Li3Zn (Fm-3m), on the lattice of Li3Au by PW91 -> lowest zone-center optical phonon frequency (negative if imaginary) 186.0 cm-1
GeSi2 (P-3m1), under biaxial strain of +1% in the (0001) plane by DFT-r2SCAN -> lowest zone-center optical phonon frequency (negative if imaginary) 78.08 cm-1
LiMn2O3 (C2/c) by MACE-MPA-0 (machine-learned potential) (remark: not the ground state) -> lowest zone-center optical phonon frequency (negative if imaginary) 71.42 cm-1
Al2CTe (R3m), shear strain of +4.5% between the [1-100] and [0001] directions by PET-OMat-S (machine-learned potential) -> lowest zone-center optical phonon frequency (negative if imaginary) 107.6 cm-1
Ni9Sn2Sb (I4/mmm) by SevenNet-l3i5 (machine-learned potential) -> lowest zone-center optical phonon frequency (negative if imaginary) 74.71 cm-1
B20 RuSi, at a pressure of 4.5 GPa by PET-OMat-S (machine-learned potential) -> lowest zone-center optical phonon frequency (negative if imaginary) 129.6 cm-1
osbornite (TiN), +1.5% biaxial strain in (001), no Poisson relaxation by PET-OMAD-S (machine-learned potential) -> lowest zone-center optical phonon frequency (negative if imaginary) 493.2 cm-1
Pb2MgF6 (P-3m1) by PET-MAD-S 1.6 (machine-learned potential) -> lowest zone-center optical phonon frequency (negative if imaginary) -180.7 cm-1
theta-TaN, under biaxial strain of -3% in the (0001) plane by DFT-PBEsol -> lowest zone-center optical phonon frequency (negative if imaginary) 565.7 cm-1
CdHgTe2 (R3m) by PET-OMat-S (machine-learned potential) -> lowest zone-center optical phonon frequency (negative if imaginary) 24.17 cm-1
Ca3CSe (Pm-3m), on the lattice of Ca3CTe by rSCAN -> lowest zone-center optical phonon frequency (negative if imaginary) -66.98 cm-1
BiAuH2F2 (R3m) by PBE+D3 -> lowest zone-center optical phonon frequency (negative if imaginary) -507.3 cm-1